Simulation summary

C5Hf2Ti2W (R3m, #160), +2.25% uniaxial strain along [1-100] | LAK | mean density of states in a window of roughly ±0.2 eV centred on EF 0.200 states/eV per atom | strain energy 8.394 meV atom⁻¹ | uniaxial stress (+ tensile, − compressive) 10.60 GPa
Si2GeO6 (C222), -1% biaxial strain in the (001) plane | LDA | lattice constant a 5.059 angstrom | unit-cell parameter b 8.894 angstrom | unit cell dimension c 5.717 angstrom | calculated density 2.902 g/cm³ | average nearest-neighbor distance 1.619 angstrom | shortest Si–X distance (X in the first shell) 1.603 angstrom